Computed values

* cubic Mo3 Ta1 (Fm-3m, cubic): MS0 V/N 16 Å^3/atom
* trigonal Nb2 Ru1 (P-3m1, trigonal), at 2 GPa: HSE V/N 16 Å^3/atom